a single Fe adatom at a close-packed step of Au(100) by transition-state theory on r2SCAN+rVV10 (remark: this method missed its lab check on barriers) => rate constant k(25 °C) per path for hops along the step's lower edge 3700 s⁻¹, rate constant k(100 °C) per path for hops along the step's lower edge 240000 s⁻¹, rate constant k(250 °C) per path for hops along the step's lower edge 2.9e+07 s⁻¹, rate constant k(400 °C) per path for hops along the step's lower edge 4.1e+08 s⁻¹
Fe monomer at a close-packed step on Cu(100) by transition-state theory on r2SCAN+rVV10 (remark: this method missed its lab check on barriers) => rate constant k(25 °C) per path for hops along the step's lower edge 1.3e+07 s⁻¹, rate constant k(100 °C) per path for hops along the step's lower edge 1.5e+08 s⁻¹, rate constant k(250 °C) per path for hops along the step's lower edge 2.5e+09 s⁻¹, rate constant k(400 °C) per path for hops along the step's lower edge 1.2e+10 s⁻¹
single gold adatom at an A-type step, with its square microfacet, on Zr(0001) by transition-state theory on RPBE with PBEsol's prefactor (remark: the same calculation in r2SCAN+rVV10 missed its lab check on barriers; the program warned about an electronic state; the slab's magnetism may be an artefact) => rate constant k(25 °C) per path for hops along the step's lower edge 1.1e+06 s⁻¹, rate constant k(100 °C) per path for hops along the step's lower edge 1.9e+07 s⁻¹, rate constant k(250 °C) per path for hops along the step's lower edge 5e+08 s⁻¹, rate constant k(400 °C) per path for hops along the step's lower edge 3.1e+09 s⁻¹
a single Pd adatom at a close-packed step of Ir(100) by transition-state theory on r2SCAN+rVV10 (remark: this method missed its lab check on barriers) => rate constant k(25 °C) per path for hops along the step's lower edge 350 s⁻¹, rate constant k(100 °C) per path for hops along the step's lower edge 37000 s⁻¹, rate constant k(250 °C) per path for hops along the step's lower edge 7.7e+06 s⁻¹, rate constant k(400 °C) per path for hops along the step's lower edge 1.5e+08 s⁻¹
a single Co adatom at a B step (with a triangular microfacet) of Pd(111) by transition-state theory on r2SCAN+rVV10 with PBEsol's prefactor (remark: this method missed its lab check on barriers; the adatom is metastable, as it's lower once it enters or rearranges the surface; the slab's magnetism may be an artefact) => rate constant k(25 °C) per path for hops along the step's lower edge 1.3e+06 s⁻¹, rate constant k(100 °C) per path for hops along the step's lower edge 2.2e+07 s⁻¹, rate constant k(250 °C) per path for hops along the step's lower edge 5.9e+08 s⁻¹, rate constant k(400 °C) per path for hops along the step's lower edge 3.6e+09 s⁻¹
single palladium adatom at an A-type step, with its square microfacet, on Ag(111) by transition-state theory on RPBE with r2SCAN+rVV10's prefactor (remark: the same calculation in r2SCAN+rVV10 missed its lab check on barriers) => rate constant k(25 °C) per path for hops along the step's lower edge 980000 s⁻¹, rate constant k(100 °C) per path for hops along the step's lower edge 2e+07 s⁻¹, rate constant k(250 °C) per path for hops along the step's lower edge 6.1e+08 s⁻¹, rate constant k(400 °C) per path for hops along the step's lower edge 4.1e+09 s⁻¹
single silver adatom at an A-type step, with its square microfacet, on Ru(0001) by transition-state theory on PBEsol (remark: the same calculation in r2SCAN+rVV10 missed its lab check on barriers) => rate constant k(25 °C) per path for hops along the step's lower edge 9.5e+06 s⁻¹, rate constant k(100 °C) per path for hops along the step's lower edge 1.2e+08 s⁻¹, rate constant k(250 °C) per path for hops along the step's lower edge 2.2e+09 s⁻¹, rate constant k(400 °C) per path for hops along the step's lower edge 1.1e+10 s⁻¹
Fe monomer at a close-packed step on Rh(100) by transition-state theory on PBEsol (remark: the same calculation in r2SCAN+rVV10 missed its lab check on barriers) => rate constant k(25 °C) per path for hops along the step's lower edge 3.0 s⁻¹, rate constant k(100 °C) per path for hops along the step's lower edge 910 s⁻¹, rate constant k(250 °C) per path for hops along the step's lower edge 610000 s⁻¹, rate constant k(400 °C) per path for hops along the step's lower edge 2.2e+07 s⁻¹